{"formula": "MnTi₃Se₆", "sg": "#148", "xc": "r²SCAN", "thermal-conductivity-weighted median phonon mean free path at 300 K from r2SCAN BTE calculations [nm]": 23.2, "four-phonon scattering rate of heat-carrying phonons normalized to their total rate at 300 K (Boltzmann equation, r2SCAN functional) [%]": 7.7}